Simulation summary

crystal, space group, system, theory, remark, result
Pd₂CaF₁₁, "I4/mcm, No. 140", "(101) surface plane, F-terminated, with F and F beneath and, on the other side, F-terminated, with F beneath", r2SCAN meta-GGA, "The work function lies outside the usual range, so it may be wrong", average surface energy of the two slab faces 0.21 J/m2; mean surface stress (f_xx + f_yy)/2 (tension positive) 0.3 N/m
AuLuSi, "P6̄m2, No. 187", "(101̄2) surface plane, Au-terminated, with Au and 2 Lu beneath and, on the other side, Si-terminated, with Si and 2 Lu beneath", r2SCAN meta-GGA, -, average surface energy of the two slab faces 1.28 J/m2; mean surface stress (f_xx + f_yy)/2 (tension positive) 0.9 N/m
Cr₃GeN, "P4̄2₁m, No. 113", "(001) surface plane, Ge-terminated, with 2 Cr beneath and, on the other side, terminated by 2 Cr, with 2 N beneath", r2SCAN meta-GGA, -, average surface energy of the two slab faces 1.43 J/m2; mean surface stress (f_xx + f_yy)/2 (tension positive) 2.0 N/m
Fe2Se3S, Pm, "(100) surface, ending in S over Fe and, on the other side, ending in Se over Fe", r2SCAN meta-GGA, -, average surface energy of the two slab faces 1.42 J/m2; mean surface stress (f_xx + f_yy)/2 (tension positive) 1.6 N/m
Pd₂Zr₄O, "Fd3̄m, No. 227", "(111) surface plane, Zr₃O-terminated, with Pd beneath and, on the other side, Pd-terminated, with 3 Zr beneath", r2SCAN meta-GGA, -, average surface energy of the two slab faces 1.85 J/m2; mean surface stress (f_xx + f_yy)/2 (tension positive) 1.6 N/m
SrCaPd2Sn4, Amm2, "(100) surface, ending in half a plane of Sn over Sn and CaPd and, on the other side, ending in half a plane of Sn over SrPd", r2SCAN meta-GGA, -, average surface energy of the two slab faces 0.78 J/m2; mean surface stress (f_xx + f_yy)/2 (tension positive) 1.4 N/m
IrO₃, "R3̄c, No. 167", "(101̄1) surface plane, O-terminated, with O and Ir beneath and, on the other side, O-terminated, with Ir beneath", r2SCAN meta-GGA, -, average surface energy of the two slab faces 1.20 J/m2; mean surface stress (f_xx + f_yy)/2 (tension positive) -0.7 N/m
CaIn2O4, Fd-3m, "(100) surface, ending in half a plane of Ca over 2 O", r2SCAN meta-GGA, -, average surface energy of the two slab faces 1.05 J/m2; energy of filled surface states above the top of the valence band 0.31 eV; mean surface stress (f_xx + f_yy)/2 (tension positive) 1.5 N/m
PbAgLu, "P6̄2m, No. 189", "(101̄0) surface plane, Pb-terminated, with Lu beneath and, on the other side, Ag-terminated, with PbAgLu beneath", r2SCAN meta-GGA, -, average surface energy of the two slab faces 1.05 J/m2; mean surface stress (f_xx + f_yy)/2 (tension positive) 0.9 N/m
Al₈Mn₄Ca, "I4/mmm, No. 139", "(100) surface plane, Al-terminated, with Al and 4 Mn beneath and, on the other side, CaAl₄-terminated, with Al beneath", r2SCAN meta-GGA, -, average surface energy of the two slab faces 1.34 J/m2; mean surface stress (f_xx + f_yy)/2 (tension positive) 0.6 N/m
Sr6Y2Al4O15, C2, "(100) surface, ending in Sr over O and, on the other side, ending in O over SrYO and Al", r2SCAN meta-GGA, -, average surface energy of the two slab faces 1.15 J/m2; mean surface stress (f_xx + f_yy)/2 (tension positive) 0.5 N/m
Al₂Y₅Sb, "I4/mcm, No. 140", "(110) surface plane, Y₂Sb₂-terminated, with 2 Y beneath and, on the other side, terminated by 2 Y, with Al beneath", r2SCAN meta-GGA, -, average surface energy of the two slab faces 1.15 J/m2; mean surface stress (f_xx + f_yy)/2 (tension positive) 1.3 N/m